formula  space group  functional  result
K2Np2PaS6  C2/m  r2SCAN+rVV10  mean Bader atomic volume of potassium 22.0 Å^3; mean Bader atomic volume of protactinium 20.4 Å^3; mean Bader atomic volume of neptunium 21.2 Å^3; mean Bader atomic volume of sulfur 34.2 Å^3
BiMg2Sn  P1  r2SCAN+rVV10  mean Bader atomic volume of magnesium 8.6 Å^3; mean Bader atomic volume of tin 43.9 Å^3; mean Bader atomic volume of bismuth 53.0 Å^3
Na2O4U  Cmmm  DFT-r2SCAN  mean Bader atomic volume of sodium 8.9 Å^3; mean Bader atomic volume of uranium 15.2 Å^3; mean Bader atomic volume of oxygen 18.4 Å^3
Ni4Pt5Ag  P4/mmm  DFT-r2SCAN  mean Bader atomic volume of nickel 9.8 Å^3; mean Bader atomic volume of platinum 16.7 Å^3; mean Bader atomic volume of silver 14.7 Å^3
Sr4PdPt3  Pmm2  DFT-r2SCAN  mean Bader atomic volume of strontium 19.8 Å^3; mean Bader atomic volume of palladium 31.6 Å^3; mean Bader atomic volume of platinum 33.9 Å^3
CaIrRhSi2  I-4m2  DFT-r2SCAN  mean Bader atomic volume of calcium 12.6 Å^3; mean Bader atomic volume of rhodium 19.3 Å^3; mean Bader atomic volume of iridium 23.4 Å^3; mean Bader atomic volume of silicon 13.9 Å^3
MoPd12Sn3  P4/mmm  DFT-r2SCAN  mean Bader atomic volume of molybdenum 13.8 Å^3; mean Bader atomic volume of palladium 16.0 Å^3; mean Bader atomic volume of tin 15.6 Å^3
Fe2Hf3Zr4  P-1  DFT-r2SCAN  mean Bader atomic volume of hafnium 19.6 Å^3; mean Bader atomic volume of zirconium 19.8 Å^3; mean Bader atomic volume of iron 21.1 Å^3
C3Mn2Ti4Zn3  C2/c  DFT-r2SCAN  mean Bader atomic volume of titanium 9.8 Å^3; mean Bader atomic volume of manganese 11.4 Å^3; mean Bader atomic volume of zinc 19.0 Å^3; mean Bader atomic volume of carbon 11.8 Å^3
CrH7K3  Fmm2  DFT-r2SCAN  mean Bader atomic volume of potassium 21.3 Å^3; mean Bader atomic volume of chromium 10.1 Å^3; mean Bader atomic volume of hydrogen 11.0 Å^3
Ru2ZnZr3  P4/mmm  DFT-r2SCAN  mean Bader atomic volume of zirconium 14.1 Å^3; mean Bader atomic volume of ruthenium 22.2 Å^3; mean Bader atomic volume of zinc 19.3 Å^3
Li4Pt3Si  R32  DFT-r2SCAN  mean Bader atomic volume of lithium 3.5 Å^3; mean Bader atomic volume of platinum 30.1 Å^3; mean Bader atomic volume of silicon 9.4 Å^3